First-principles data

formula	space group	case	functional	remark	result
(201) vanadyl arsenate surface	P42/mbc	-	r2SCAN+rVV10	-	ionisation energy 8.64 eV
trititanium tetranitride	Pm-3m	-	r2SCAN	-	largest site-resolved magnetic moment 0.29 μB; magnetisation μ_0M 0.12 T; magnitude of the spin polarisation of the Fermi-level density of states 58 %; lowest energy among non-FM spin configurations, referenced to FM 15 meV per magnetic atom
Zr6CsBCl14	Cmce	-	r2SCAN+rVV10	-	cell volume per atom 23.8 Å³/atom
GaScO3	C2/m	-	r2SCAN+rVV10	-	calculated density 4.62 g cm⁻³; cohesive energy 6.18 eV per atom
WAlCN	P63mc	(20-21) surface	r2SCAN	may be polar	E_surf 3.00 J/m^2
Ba3Bi2O6	I4/mmm	-	r2SCAN	-	E_f -2.18 eV per atom
GaBa2	Pnma	-	r2SCAN+rVV10	-	calculated density 4.89 g cm⁻³; energy above the lowest-energy combination of other phases 23 meV/atom; cohesive energy 2.82 eV per atom; total DOS at the Fermi energy 1.20 per eV per atom
Nb5Si3B	P63/mcm	-	r2SCAN	-	rigidity modulus 136 GPa; elastic modulus (E) 336 GPa
FeBa2S4	P21/m	-	r2SCAN+rVV10	-	E_f -1.63 eV per atom
GdIn31O48	P1	-	r2SCAN	the magnetic order is undecided	largest site-resolved magnetic moment 6.82 μB; magnetisation μ_0M 0.08 T; lowest energy among non-FM spin configurations, referenced to FM 0.0 meV per magnetic atom
KEuF4	Pnma	-	r2SCAN	-	E_f -3.70 eV per atom
TiAlO3	P-1	-	r2SCAN+U	-	bulk modulus K 226 GPa